[DFT (PBE)] Ga3As2Bi (I-4m2): heat of formation = -0.2 eV atom⁻¹
[PET-MAD-S 1.6 (machine-learned potential)] SnGeTeSe (Cm), 4 + 4 superlattice: heat of formation = -0.2 eV atom⁻¹
[DFT (PBE)] ZrTaGe2 (Pmmm): heat of formation = -0.3 eV atom⁻¹
[DFT (PBE)] ordered MgTe0.5Se0.5 (P4/nmm), (4,4) superlattice: heat of formation = -1.0 eV atom⁻¹
[DFT (PBEsol)] Sc2TaVAl2As2 (Pm), 1 + 1 superlattice: heat of formation = -0.5 eV atom⁻¹
[WC] CuRuRhNiAl4 (Pmm2), (1,1) superlattice (remark: doubtful: it includes the strain energy of another functional's geometry): heat of formation = -0.7 eV atom⁻¹
[DFT (PBE)] NbSiC2 (P63mc) (remark: doubtful: it includes the strain energy of another functional's geometry): heat of formation = 0.1 eV atom⁻¹
[r2SCAN meta-GGA] Ga3AlSb4 (Amm2): heat of formation = -0.2 eV atom⁻¹